In experiments on CaTiO3 (Pnma), the density is 4.1 g/cm³ (orthorhombic). With r2SCAN, we obtain for orthorhombic CaTiO$_{3}$ (space group Pnma) a density of 4.05 g/cm^3, an E$_{hull}$ (compound itself excluded from the hull) of -32 meV atom⁻¹ and a cohesion energy of 6.51 eV atom⁻¹.
Experimentally, MnSb (P63/mmc) has a density of 6.9 g/cm³ (hexagonal, 298 K). With r2SCAN, we obtain for NiAs-type MnSb a density of 6.77 g/cm^3, an E$_{hull}$ (compound itself excluded from the hull) of -36 meV atom⁻¹, a cohesion energy of 3.11 eV atom⁻¹ and a total density of states (TDOS) at E$_{F}$ of 0.41 per eV per atom.
Calculations on Ca4YSe5 (space group R-3m) with r2SCAN yield a density of 4.20 g/cm^3, an E$_{hull}$ (compound itself excluded from the hull) of 6 meV atom⁻¹, a cohesion energy of 4.77 eV atom⁻¹ and a total density of states (TDOS) at E$_{F}$ of 0.14 per eV per atom.
Calculations on Ge3 Ti3 V2 (space group P6$_{3}$/mcm) with r2SCAN yield a density of 6.35 g/cm^3, an E$_{hull}$ (compound itself excluded from the hull) of -27 meV atom⁻¹, a cohesion energy of 5.05 eV atom⁻¹ and a total density of states (TDOS) at E$_{F}$ of 0.43 per eV per atom.
Calculations on B2 Fe7 Sc3 (space group R$\bar{3}$m) with r2SCAN yield a density of 5.96 g/cm^3, an E$_{hull}$ (compound itself excluded from the hull) of 49 meV atom⁻¹, a cohesion energy of 5.02 eV atom⁻¹ and a total density of states (TDOS) at E$_{F}$ of 0.37 per eV per atom.
Calculations on Rb3TlF6 (space group I4/mmm) with r2SCAN yield a density of 4.21 g/cm^3, an E$_{hull}$ (compound itself excluded from the hull) of 103 meV atom⁻¹ and a cohesion energy of 3.51 eV atom⁻¹.
With r2SCAN, we obtain for V12FeGa3 (space group Pmmm) a density of 6.90 g/cm^3, an E$_{hull}$ (compound itself excluded from the hull) of 30 meV atom⁻¹, a cohesion energy of 4.53 eV atom⁻¹ and a total density of states (TDOS) at E$_{F}$ of 1.07 per eV per atom.
With r2SCAN, we obtain for Rh3Ge (space group I4/mcm) a density of 11.39 g/cm^3, an E$_{hull}$ (compound itself excluded from the hull) of 41 meV atom⁻¹, a cohesion energy of 5.36 eV atom⁻¹ and a total density of states (TDOS) at E$_{F}$ of 0.82 per eV per atom.